DFT results

crystal; system; method; remark; atoms-in-molecules (AIM) charge on Cu in the ground state [e]; net Bader charge of the core-ionized copper atom, core-hole charge included [e]; difference between the highest and lowest initial-state Cu 2p3/2 shifts of like atoms [eV]
pristine copper (111) substrate; "surface Cu atom (bonded to 9 Cu, and to Al of the adsorbate; level with the adsorbate-free surface's top heavy atom; one of 3 alike) beside the adsorbed product of the step AlMe2* → AlMe* + Me* (earlier: AlMe3 monomer dissociates at its bond to Me), coverage 1.14 × 10¹⁴ cm⁻²"; r²SCAN on r²SCAN+rVV10 geometries; the product may have lower forms; -0.34; 0.18; 0.11